{"formula": "orthorhombic ZrTaSi2", "sg": "Pmmm", "xc": "PET-MAD-S 1.6 (machine-learned potential)", "shear modulus (VRH average) [GPa]": 56.89, "polycrystalline Young's modulus (Hill) [GPa]": 148.6}
{"formula": "tetragonal ErVO4", "sg": "I-4m2", "case": "same cell size and shape as ErTaO4", "xc": "GGA-PBEsol", "DOS near E_F (about ±0.2 eV) [states/eV per atom]": 1.005, "spin polarization near E_F [%]": -97.60, "largest local spin magnetic moment μ_spin [Bohr magnetons]": 2.840}
{"formula": "monoclinic ordered SnS1.25Se0.75", "sg": "Cm", "case": "uniaxially strained by -1.6% along [100]", "xc": "GGA-PBEsol", "E_strained − E_unstrained [meV per atom]": 1.301, "applied uniaxial stress (σ > 0 for tension) [GPa]": -1.029}
{"formula": "cubic perovskite KNiF3", "sg": "Pm-3m", "case": "+0.75% biaxial strain in the (001) plane", "xc": "r²SCAN", "remark": "not the ground state", "computed E_gap [eV]": 2.37, "lab value": "unstrained KNiF3 (cubic perovskite, Pm-3m): band gap = 6.2 eV (approximate value)"}